DFT results

At the r2SCAN level, Y2Zr2N3 [R-3m] shows a weighted surface energy γ̄ (Wulff shape) of 1.224 J/m2, a dominant facet family's share of the equilibrium crystal shape (ECS) area of 97 %, a Wulff shape flatness of 1, an elongation of the Wulff shape of 1.12, an equilibrium morphology sphericity of 0.81 and a 5 nm particle formation energy of -1.490 eV per atom. At the r2SCAN level, BiIn<sub>2</sub>O<sub>5</sub> [C2/c] shows a calculated density of 7.62 g cm⁻³, a decomposition energy ΔE<sub>d</sub> (compound minus competing phases) of 107 meV/atom, a crystal binding energy relative to isolated atoms of 4.13 eV per atom and a Fermi-level density of states of 0.31 per eV per atom. According to r2SCAN, MgWB [Cmcm] has a cell volume per atom of 13.4 Å3/atom. At the B3LYP level, ordered In<sub>0.0625</sub>Ga<sub>1.9375</sub>O<sub>3</sub> [R3] shows a formation energy from the elements of -1.93 eV per atom.